Calculated properties

the aqueous reaction HCl + In(OH)2(AsH2)(H2O) → AsH3 + InCl(OH)2(H2O), undissociated molecules at 1 mol/L in pure water, no explicit solvent by LC-ωPBE-D3(BJ)/SMD//B3LYP-D4 (remark: checked against only a few measurements) => reaction free energy at 25 °C -52.1 kJ/mol
the aqueous reaction H2O2 + Ta(O)(OH)2(OTa(O)(OH)2) → Ta(O)(OH)3 + Ta(O)(OH)2(OOH), undissociated molecules at 1 mol/L in pure water, no explicit solvent by DLPNO-CCSD(T)/CBS//B3LYP-D4 plus ωB97M-V/SMD solvation (remark: checked against only a few measurements) => reaction free energy at 25 °C 27.3 kJ/mol
reaction H3PO4 + Si(OH)3(OSiH3) → Si(OH)3(OP(O)(OH)2) + SiH3(OH) in aqueous solution, undissociated molecules at 1 mol/L in pure water, no explicit solvent by PBE0-D3(BJ)/SMD//B3LYP-D4 (remark: checked against only a few measurements) => reaction free energy at 25 °C 12.0 kJ/mol
NH3 + Si(OH)(OSiH3)3 reaction yielding Si(OH)(NH2)(OSiH3)2 + SiH3(OH) in water, undissociated molecules at 1 mol/L in pure water, no explicit solvent by ωB97M-V/SMD//B3LYP-D4 (remark: checked against only a few measurements) => reaction free energy at 25 °C 49.3 kJ/mol, Eel(products) − Eel(reactants) 53.3 kJ/mol
reaction of Zr(OH)3(OZr(OH)3) with H3PO4 in water to give Zr(OH)3(OP(O)(OH)2) and Zr(OH)4, undissociated molecules at 1 mol/L in pure water, no explicit solvent by DLPNO-CCSD(T)/CBS//B3LYP-D4 plus ωB97M-V/SMD solvation (remark: checked against only a few measurements) => reaction free energy at 25 °C -13.1 kJ/mol
H2O2 + Si(OH)(GeH3)(SiH3)2 reaction yielding H2O + Si(OH)(GeH3)(SiH3)(OSiH3) in water, undissociated molecules at 1 mol/L in pure water, no explicit solvent by LC-ωPBE-D3(BJ)/SMD//B3LYP-D4 (remark: checked against only a few measurements) => reaction free energy at 25 °C -507.4 kJ/mol
aqueous reaction H3PO4 + H9N3O2Si3 (SMILES O[Si]1(O)N[SiH2]N[SiH2]N1) → Si(OH)2(OP(O)(OH)2)(NHSiH2NHSiH2NH2), undissociated molecules at 1 mol/L in pure water, no explicit solvent by PBE0-D3(BJ)/SMD//B3LYP-D4 (remark: checked against only a few measurements) => reaction free energy at 25 °C -63.9 kJ/mol
the aqueous reaction Si(CH3)3(OSi(CH3)3) + H2O → Si(OH)(CH3)3 + Si(OH)(CH3)3, undissociated molecules at 1 mol/L in pure water, no explicit solvent by ωB97M-V/C-PCM//B3LYP-D4 (remark: checked against only a few measurements) => reaction free energy at 25 °C 4.8 kJ/mol